Within r2SCAN, the Σ3 (111)[1-10] symmetric tilt grain boundary in bcc Mo (pulled along its normal at 0 K with the lateral lattice held, 30-site bicrystal 4.5 Å across at its narrowest with boundaries 14 Å apart, 450 eV cutoff, strain counted from the clean bicrystal's length) is found to have a distance between the Mo-Mo neighbours that the load stretches most (at the highest stress) of 3.70 Å, a radius of the largest void, to the nearest nucleus (at the highest stress) of 2.5 Å and a largest lateral slip between neighbouring atoms (at the highest stress) of 0.3 Å.